Computed values

HSE06 predicts that gallium incorporated on the cadmium sublattice (GaCd) in Cu₂CdSiS₄ (space group Pmn2₁) (1 out of 4) has a theoretical widest band gap in the vicinity of the Fermi level of 0.878 eV, a theoretical gap between the highest occupied and lowest unoccupied levels of 0.524 eV, a net μ_spin per cell of 1 μB and a largest local spin magnetic moment μ_spin of 0.264 μB. In the lab, undoped Cu2CdSiS4 (orthorhombic, Pmn21) shows a band gap of 2.45 eV.

HSE06 predicts that tellurium incorporated on the tin sublattice (TeSn) in rutile tin dioxide (1 out of 8) has a theoretical widest band gap in the vicinity of the Fermi level of 1.753 eV and a theoretical gap between the highest occupied and lowest unoccupied levels of 1.753 eV. In experiments on undoped SnO2 (P42/mnm), the band gap is 3.6 eV (bulk).